Computed values

crystal; symmetry; method; result
CaO2(001) (I4/mmm) on a Zr3GeO8(001) (I-42m) substrate; -; r2SCAN+rVV10; "W_sep 0.657 J/m²; minimum atom–atom distance between film and substrate 2.17 Å; interface dipole potential -0.656 eV"
W9Nb(011); P-1, no. 2; r²SCAN; surface energy 3.77 J/m²